Calculated properties

| formula | symmetry | case | theory | a-axis length [angstrom] | length of lattice vector c [angstrom] | mean distance between the dopant and its 4 nearest neighbours [angstrom] | volumetric strain based on volume per atom [%] |
|---|---|---|---|---|---|---|---|
| GaIn2N3 | P3m1 | substitutional O impurity at the N site (site 6 of 6), 1 in 18 | LDA | 3.384 | 16.69 | 2.121 | 0.314 |